## single interstitial Zn atom in a-TaN, optimized from starting points in the largest free-volume pockets, avg. over sites
RPBE on r2SCAN geometries results
remark: the same calculation in r2SCAN missed its lab check; a learned potential made the glass; the glass settled further at some sites; an estimate, as the glass settled further at some sites; single hops understate the barrier to diffusion
saddle-point energy of the lowest-barrier hop relative to bulk Zn: 2.73 eV

## single interstitial Zn atom in a-Ru70Ta30, optimized from starting points in the largest free-volume pockets, avg. over sites
RPBE on r2SCAN geometries results
remark: not checked against measurements; a learned potential made the glass; some hops end in hardly any well; other atoms move most in some hops
saddle-point energy of the lowest-barrier hop relative to bulk Zn: 1.49 eV